formula & space group & theory & result \\
\hline
rhombohedral Al1 Co3 Sc2 & R$\bar{3}$m, #166 & r²SCAN & compression modulus 122 GPa \\
FeIr5 & Cmmm & r²SCAN & compression modulus 326 GPa \\
orthorhombic Cu1 Pr2 Rh2(110) surface & Cmce, #64 & r²SCAN & surface formation energy 1.28 J m-2 \\
orthorhombic Al2 O5 Sr2 & Ima2, #46 & HSE & theoretical smallest valence-to-conduction band separation at the same k-point 4.56 eV; theoretical fundamental gap including spin–orbit effects 4.56 eV \\